Al₂O₃, O recoil, corundum phase, 190 atoms, 0 K, one run, recoil atom 4-fold coordinated by Al, initial kinetic energy 35.7 eV, directed ≈3° from antiparallel to the vector to one coordinating atom, 45° from the vector to another and 60° from the c direction, along a line passing 1.0 Å from the O atom 4.5 Å in front; RPBE on r2SCAN geometries (remark: not checked against measurements); excess energy of the relaxed damaged cell over the undamaged cell 11.22 eV
Si₃N₄, Si recoil, structure: β-Si₃N₄, coordination: 4 N, cell: 182 atoms, temperature: 0 K, knock-on direction: approx. 3° off [101̄0], angle from direction to a bonded neighbor: 51°, impact parameter: 1.1 Å to Si 2.8 Å ahead, recoil energy: 35.7 eV, one trajectory; r2SCAN (remark: not checked against measurements); excess energy of the relaxed damaged cell over the undamaged cell 13.80 eV
SiC (space group No. 186), Si recoil, 4H, one of the inequivalent sites, 4 bonds to C, 192-atom cell, T = 0 K, recoil ~3° off [101̄0], 17° off the vector to a bonded neighbor, impact parameter b = 0.5 Å for C lying 1.8 Å ahead, E_PKA = 24.8 eV, single run; r2SCAN (remark: not checked against measurements); excess energy of the relaxed damaged cell over the undamaged cell 6.43 eV
HfO₂, O recoil, monoclinic baddeleyite structure, axes a < b < c, β = 99°, bonded to 4 Hf, 192-atom cell at 0 K, kicked along [0.99 -1 -0.94], 71° from pointing at a bonded neighbour, on a line that passes 0.1 Å from the O atom 3.6 Å ahead; r2SCAN molecular dynamics (remark: not checked against measurements); stored energy of the relaxed damage for a recoil energy of 14.3 eV 5.01 eV
AlN (space group No. 186), N recoil, wurtzite (B4), 4-fold coordinated by Al, 192-atom box at 0 K, initial momentum about 3° from antiparallel to one atom-to-neighbor bond vector, 68° from the bond vector toward a neighbor, polar angle 106° from the c axis, with the N atom 4.1 Å ahead lying 1.4 Å off the recoil axis; r2SCAN molecular dynamics (remark: not checked against measurements); stored energy of the relaxed damage for a recoil energy of 22.6 eV 9.75 eV; stored energy of the relaxed damage for a recoil energy of 24.8 eV 9.55 eV
GaAs (space group No. 216), As recoil, struck atom bonded to 4 Ga, 17.2 eV transferred, single event, 144 atoms per cell, 0 K, initial momentum along [0.32 -0.48 1], 26° off the direction to a bonded atom, Ga lying 2.2 Å downrange at a lateral offset of 1.1 Å; HSE06 on r2SCAN geometries (remark: not checked against measurements); excess energy of the relaxed damaged cell over the undamaged cell 5.51 eV
Ge (space group No. 227), Ge recoil, struck atom bonded to 4 Ge, 144 atoms per cell, 0 K, momentum transfer along [-0.04 -0.73 1], 35° off the direction to a bonded atom, Ge lying 4.0 Å downrange at a lateral offset of 0.6 Å; r2SCAN molecular dynamics (remark: not checked against measurements); stored energy of the relaxed damage for a recoil energy of 51.4 eV 6.24 eV
ordered Si₀.₅Ge₀.₅ (space group No. 216), Si recoil, 10.9 eV transferred to an atom coordinated to 4 Ge, single event, 144 atoms per cell, 0 K, initial momentum along [0.34 0.92 -1], 49° off the direction to a bonded atom, Si lying 3.8 Å downrange at a lateral offset of 1.0 Å; HSE06 on r2SCAN geometries (remark: not checked against measurements); excess energy of the relaxed damaged cell over the undamaged cell 7.22 eV
C (space group No. 227), C recoil, single 61.6 eV recoil event, 4 C nearest neighbours, 184-atom supercell at 0 K, initial velocity ~3° from [110] and 37° from the vector to one of those neighbours, aimed to miss the C atom 2.5 Å ahead by 0.1 Å; PBEsol on r2SCAN geometries (remark: not checked against measurements; run without spin, though a magnetic state lies lower); excess energy of the relaxed damaged cell over the undamaged cell 24.40 eV
SiO₂, O recoil, low-quartz structure, supercell of 180 atoms at 0 K, struck atom bound to 2 Si and launched with 17.2 eV along [1 -0.75 -0.25 0.2], 66° from the vector to a bonded atom, O at forward distance 3.0 Å and lateral offset 1.4 Å, one simulation; HSE06 on r2SCAN geometries (remark: not checked against measurements); excess energy of the relaxed damaged cell over the undamaged cell 7.92 eV
GaN (space group No. 186), Ga recoil, wurtzite, PKA bonded to 4 N, 192-atom supercell at 0 K, launched away from a bonded neighbor about 3° off that bond axis, 67° from the direction to a bonded neighbor, 72° from the c axis, impact parameter 1.3 Å with the Ga atom 4.3 Å ahead, single trajectory at a PKA energy of 24.8 eV; r2SCAN (remark: not checked against measurements); excess energy of the relaxed damaged cell over the undamaged cell 11.76 eV
MgO (space group No. 225), O recoil, [-0.73 -0.14 -1] knock-on in a 184-atom cell at 0 K, 6-fold coordinated by Mg, launched 37° from the vector to a bonded neighbour, initial line of flight passing 0.6 Å from the O atom 2.9 Å ahead; r2SCAN molecular dynamics (remark: not checked against measurements); stored energy of the relaxed damage for a recoil energy of 27.1 eV 10.04 eV; stored energy of the relaxed damage for a recoil energy of 29.7 eV 10.06 eV